Computed values

* cubic yttria (Ia-3), N<sub>O</sub>-Ca<sub>Y</sub> pair, charge +3, C1 symmetry, local vibrational mode: the highest of 3: HSE06 at r²SCAN's lattice (remark: its lab check passed, but had no case like this) harmonic vibrational frequency 1150 cm^-1
* rutile GeO2 (P42/mnm), N on O's site next to a vacancy of O, charge +1, nearly C2v symmetry, local vibrational mode: the only one: DFT-r2SCAN (remark: its lab check passed, but had no case like this) harmonic vibrational frequency 938 cm^-1, harmonic vibrational frequency with the defect's ¹⁴N replaced by ¹⁵N 911 cm^-1
* α-cristobalite SiO2(101) with 4.9 single silanols per nm², band of the bend of OH bonded to Si (mixed with the Si-O stretch of OH bonded to Si; motion of the slab's own bonds; the higher in wavenumber of 2 such; 2 modes per cell) at the reacting site before the step O-SiMe3* + HfCl4 → O-HfCl3* + SiMe3Cl (earlier: SiMe3(NMe2) binds at O-H and loses NMe2 as HNMe2), 1.6 nm² cell: DFT-PBEsol (remark: such values missed their lab check in r2SCAN+rVV10) intensity-weighted band centre (harmonic) 978 cm^-1
* Si(100)-(2×1):H,NH<sub>2</sub> (one of each per dimer, NH<sub>2</sub> at the same end of every dimer in a row), band of the rock of CH2 bonded to C and N (mixed with the rock of CH3 bonded to C; one mode per cell) at the reacting site after the step N-H* + Hf(NEtMe)4 → N-Hf(NEtMe)3* + HNEtMe, slab model with a cell area of 1.2 nm²: DFT-PBEsol (remark: the product may have lower forms) harmonic frequency 752 cm^-1